First-principles data

| crystal | theory | nearest surface Ru distance from adsorbate C [Å] | nearest surface Ru distance from adsorbate O [Å] | d_C–H of the adsorbed species [Å] | C-C bond length of the adsorbed species [Å] | d_C–O of the adsorbed species [Å] |
|---|---|---|---|---|---|---|
| adsorbed CHCO on Ru(10-15) | rev-vdW-DF2 | 2.07 | 2.08 | 1.10 | 1.43 | 1.30 |